First-principles data

[r2SCAN+rVV10 shifted to the HSE06 gap] AlAsS3 [C2/m, #12]: 589 nm refractive index for polarization 5° off the c-axis = 2.31, refractive index at 589 nm nearly normal to the bc plane = 2.63, refractive index nb at 589 nm = 2.64
[r²SCAN] La6RuZn2 [Amm2, #38]: EFG tensor eigenvalue Vzz for Ru = -9.54 ×10²¹ V/m², ruthenium electric field gradient (EFG) asymmetry parameter = 0.66, magnitude of the Ru quadrupole coupling constant = 106 MHz, highest NQR transition frequency for Ru = 29.7 MHz, EFG tensor eigenvalue Vzz for Zn = 3.84 ×10²¹ V/m², zinc electric field gradient (EFG) asymmetry parameter = 0.53